Within optB88-vdW, Ba₆Au₃SbAs₂ [Immm] is found to have a formation energy of -1.07 eV per atom.
Co substituting for Ga in AgZn2GaSe4 [Pm] (1 in 4) was studied in r2SCAN+rVV10 (remark: doubtful: the moment doesn't fit the electron count, so bands are partly filled on this k-mesh), where its net spin moment of the cell equals 2.222 μB and its largest spin moment on one atom equals 2.362 μB.
Within HISS, Ti₄Fe (100) [I4/m] (3.5 Å thick film) is found to have a density of states within about 0.2 eV of the Fermi level of 0.783 states/eV per atom.
An Ag atom occupying a Mg lattice site (AgMg) in MgYRh [Pnma] (1/8 substitution) was studied in mBEEF, where its density of states within about 0.4 eV of the Fermi level equals 0.469 states/eV per atom.
Within MS-B86bl, ordered BaLaSi₀.₅Ge₁.₅ [Cm] is found to have a density of states within about 0.4 eV of the Fermi level of 0.658 states/eV per atom.
Within r2SCAN meta-GGA, Ce₅Fe₂B₆ [R-3m] (remark: doubtful: this method may have relaxed the cell to another structure than the given one) is found to have a density of states within about 0.4 eV of the Fermi level of 0.987 states/eV per atom.
Within r2SCAN+rVV10+SOC, CaPtAs (110) [Pmc2₁] (11.7 Å thick film) is found to have a calculated band gap of 0.16 eV. Experimentally, bulk CaPtAs (I41md) has a band gap of 0 eV (a metal, no gap).
The (010) surface of KNO2 [P21/c] (14.3 Å film) was studied in HSE06 hybrid DFT, where its electron affinity equals 1.95 eV.
PdIn (100) [C2/m] (12.2 Å thick film) was studied in HISS, where its density of states within about 0.2 eV of the Fermi level equals 0.365 states/eV per atom.
A Ni atom occupying a Pd lattice site (NiPd) (next to 2 Pd, 6 Ru and 4 Ta) in Ta₂Ru₃Pd₃ [Pmmm] (1/12 substitution) was studied in DFT (PBEsol), where its substitution energy equals 0.17 eV.
Within HSE06 hybrid DFT, marcasite-type NiSe₂ (100) (7.3 Å thick film) is found to have a calculated band gap of 0.00 eV.
Within HSE06 hybrid DFT, a (001) film of KNaZnSe2 (about 8 Å thick (on the ordered crystal's own axes), with O for the outermost Se) is found to have a calculated band gap of 2.77 eV.
LaRhGe (11-20) [P6₃/mmc] (4.2 Å thick film) was studied in r2SCAN meta-GGA, where its surface energy equals 1.19 J/m².
Co₂Pt₂Ni₃ (100) [C2/m] (4.0 Å thick film) was studied in BEEF-vdW, where its net magnetic moment equals 1.02 μB per atom.
Within HISS, Sr₃RhN₃ [P6₃/m] (remark: doubtful) is found to have a calculated smallest direct gap of 0.728 eV.
Within DFT (PBEsol), Ge substituting for Si in Y4SiAsS2 [P2/m] (1 in 4) (remark: doubtful) is found to have a density of states within about 0.4 eV of the Fermi level of 0.242 states/eV per atom.
Y₃GaAl₃N₇ [Cm] was studied in PET-MAD-S 1.6 (machine-learned potential), where its volume equals 13.5 Å³ per atom.
SrCa₂N₂ (11-20) [P-3m1] (7.9 Å thick film) was studied in HSE06 hybrid DFT, where its ionization potential equals 3.03 eV.
Within HSE06 hybrid DFT, KLiO (001) [Cmce] (6.4 Å thick film) is found to have a mean distance to the nearest neighbour of 2.000 Å, a distance between the film's outermost nuclei of 4.907 Å and a shortest distance between two atoms of 1.701 Å.
Within BEEF-vdW, TiNiAl₂ (11-20) [P3m1] (8.4 Å thick film) (remark: doubtful: it includes the strain energy of another functional's geometry) is found to have a surface energy of 1.57 J/m².
Within MACE-MPA-0 (machine-learned potential), a neutral vacancy on the H sublattice (VH) (site 2 of 2) in Li₃RhH₄ [Cmcm] (48-atom supercell, referenced to the pure elements) is found to have a formation energy of 1.23 eV.
A Co atom occupying a Fe lattice site (CoFe) in FePO₄ [C222₁] (1/4 substitution) was studied in PBEsol+U (remark: not the ground state), where its net spin moment of the cell equals 19 μB and its largest spin moment on one atom equals 3.757 μB.
Within DFT (PBEsol), a Hf atom occupying a Nb lattice site (HfNb) (4-fold site) in Nb₅Si₃ [Fmmm] (1/20 substitution) is found to have a density of states within about 0.4 eV of the Fermi level of 0.394 states/eV per atom.
Within HSE06 hybrid DFT, LuGaO₃ [R-3c] is found to have a mean electron effective mass of 0.37 electron masses.